DFT results

Formula; System; Method; Remark; Result
amorphous SiO2 with 4.1 Si-CH3 per nm²; etch step (*O)3Si(CH3) + HCl(g) → (*O)2SiCl(CH3) + *OH (HCl breaking the Si-O back bond), at the Si that starts bonded to O at 1.62, O at 1.64, O at 1.67 and C at 1.85 Å, whose 1.62 Å bond breaks, 1.45 nm² cell; HSE06-D3(BJ)//r²SCAN+rVV10 with a CCSD(T) cluster correction; "not checked against measurements; may include the release of crowding strain; one patch of a glass that a learned potential made; one site of one small amorphous model"; reaction energy from separated reactants to product 0.71 eV
CH3C(O)CHC(CH2)O* → CH2C(O)CHC(CH2)O* + H* on Mo(321); -; optB88-vdW//rev-vdW-DF2; not checked against measurements; ΔE_rxn (species adsorbed separately) -0.36 eV